Calculations on the reaction O-H* + Si(NCO)4 → O-Si(NCO)3* + HNCO at a full inhibitor layer of (dimethylamino)trimethylsilane (bound by SiMe3(NMe2) + H* → SiC3H9* + C2H7N; 2.8 per nm²) on a-SiO2 slab with 4.1 surface OH per nm² (in-plane cell area 1.45 nm², pressure of the gas 10 Pa) with transition-state theory on rev-vdW-DF2//r2SCAN+rVV10 (remark: not checked against measurements; one patch of a glass that a learned potential made; the slab has a lower form; with estimated vibrations) yield a decadic logarithm of the rate coefficient in s⁻¹ for reaction out of the adsorbed state at 250 °C of -14.1.

Calculations on the reaction GaCl3 → GaCl2* + Cl* at a full inhibitor layer of aniline (bound by aniline + OH* → C6H6N* + H2O; 4.2 per nm²), less one molecule per cell, on a-HfO2 slab with 6.7 surface OH per nm² (in-plane cell area 1.19 nm², pressure of the gas 10 Pa) with transition-state theory on rev-vdW-DF2//r2SCAN+rVV10 (remark: not checked against measurements; in the adsorbed product the ligand only bridges to the surface; one patch of a glass that a learned potential made; the product can fall back, so it assumes a further step that takes 1 s; with estimated vibrations) yield a base-10 logarithm of the per-site net rate in s⁻¹ at 150 °C, assuming no competing reactions of -8.3, a base-10 logarithm of the per-site net rate in s⁻¹ at 250 °C, assuming no competing reactions of -9.4 and a base-10 logarithm of the per-site net rate in s⁻¹ at 350 °C, assuming no competing reactions of -10.0.

With r2SCAN+rVV10, we obtain for the reaction [C6H6N]* + MoF6 → F* + [C6H6N]MoF5* at a full inhibitor layer of aniline (bound by aniline → C6H6N* + ½ H2; 2.7 per nm²) on bare tungsten(110) (surface cell area 1.48 nm²) (remark: not checked against measurements; an unconfirmed saddle) an apparent activation energy relative to the separated reactants of -1.43 eV and an activation barrier relative to the adsorbed state of 1.11 eV.

With r2SCAN+rVV10, we obtain for the reaction [C6H6N]* + Ru(EtCp)2 → EtCp* + [C6H6N]Ru(EtCp) (Ru(EtCp)2 = bis(ethylcyclopentadienyl)ruthenium) at a full inhibitor layer of aniline (bound by aniline → C6H6N* + ½ H2; 3.9 per nm²) on bare copper(100) (surface cell area 1.01 nm²) (remark: not checked against measurements; a surface atom is drawn up, over an unknown barrier) an energy of the separated products relative to the separated reactants of 3.31 eV.